| compound | symmetry | system | measured | functional | remark | result |
|---|---|---|---|---|---|---|
| Ti4Fe5CoGa2 | Amm2 | - | - | SevenNet-0 (machine-learned potential) | - | arithmetic mean of the Voigt and Reuss shear moduli 47.36 GPa; VRH Young's modulus 128.6 GPa; highest phonon frequency at q = 0 for the cell used in the calculation 335.1 cm⁻¹; ΔE_mix vs. P63/mmc Ti2Fe3Ga and P63/mmc Ti2Co3Ga -3.388 meV/atom; Voigt-Reuss-Hill Poisson ratio ν_VRH 0.358; v_L (polycrystal) 5.517 km/s |
| TiNbCN | P4/mmm | (1 1 0)-oriented surface, t_film = 6.6 Å | - | PET-MAD-S 1.6 (machine-learned potential) | - | γ_surf 1.39 J/m2 |
| PdNiSi2 | Pmn21 | Ag substituting for Pd, 1 in 8 | - | AM05 | doubtful: it includes the strain energy of another functional's geometry | substitutional energy 2.18 eV |
| ordered Cd0.2Zn0.8S0.2Se0.8 | Cm | - | - | DFT (PBEsol) | - | cell parameter a 6.927 angstrom; cell parameter along the b axis 3.999 angstrom; unit-cell parameter c 16.64 angstrom |
| ordered W0.5Mo0.5S1.5Se0.5 | Pm | two-dimensional (2D) nanosheet, 1 monolayer | - | PBE+D3(BJ) | - | nearest-neighbor distance averaged over all atoms 2.423 angstrom; thickness d from the bottommost to the topmost atom 3.300 angstrom; cell parameter a 3.190 angstrom; cell parameter along the b axis 5.516 angstrom |
| ordered Mg0.2Cd0.4Zn0.4Te | R3m | (11-20)-oriented surface, t_film = 4.5 Å | - | r2SCAN meta-GGA | - | IP 5.75 eV |
| ordered InSe0.5S0.5 | P-3m1 | two-dimensional (2D) nanosheet, 3 monolayers | - | DFT-LDA | - | hole effective mass (harmonic mean over directions) 1.874 m₀ |
| Li6CoCl8 | I4/mmm | Ni substituting for Li, 1 in 12 | - | DFT (PBEsol) | - | cell parameter a 7.121 angstrom; unit-cell parameter c 10.04 angstrom; average of the 6 shortest interatomic distances from the doping site 2.417 angstrom; ΔV_atom/V_atom -1.023 % |
| CoFe | Pm-3m | - | saturation moment per atom = 2.5 μB (0 K) | DFT-LDA | - | total magnetic moment per atom 2.18 μ_B/atom |
| VN | F-43m | (110) surface, 10.8 Å film | VN (Fm-3m): work function = 3.56 eV | DFT-LDA | - | vacuum work function 4.85 eV |
| PtNiGeSi | P2_1/m | - | - | DFT (PBE) | - | mean atomic volume 14.6 Å³ per atom |
| CdZrSb2 | P3m1 | neutral Zr vacancy, 36-atom cell, from the pure elements | - | PET-OMat-S+D3(BJ) (machine-learned potential) | - | defect formation energy 1.70 eV |
| Ag2CO3 | P2_1/m | (0 0 1)-oriented surface, t_film = 9.8 Å | - | r2SCAN meta-GGA | - | nearest-neighbor distance averaged over all atoms 1.572 angstrom; vertical distance between the film's topmost and bottommost nuclei 8.738 angstrom; shortest interatomic distance 1.275 angstrom |
| LiAg | P4/mmm | - | - | revPBE | - | DOS near E_F (about ±0.4 eV) 0.305 states/eV per atom; isotropically averaged Drude plasma energy 7.353 eV; ab-plane unscreened plasma frequency 7.398 eV; Drude ħω_p (c-axis component) 7.263 eV; directionally averaged resistivity–mean free path product 10.19 10⁻¹⁶ Ω m²; ρλ perpendicular to the c-axis 10.07 10⁻¹⁶ Ω m² |
| ordered Cd0.5Zn0.5O | Cm | - | - | PET-OMat-S (machine-learned potential) | - | mean atomic volume 14.6 Å³ per atom |
| La3Pt3InGa2 | Amm2 | - | - | r2SCAN meta-GGA | - | crystallographic density D_x 10.30 g/cm3; nearest-neighbor distance averaged over all atoms 2.844 angstrom; cell parameter a 4.139 angstrom; cell parameter along the b axis 12.86 angstrom; unit-cell parameter c 7.609 angstrom; In–neighbour distance averaged over the 12 closest atoms 3.191 angstrom |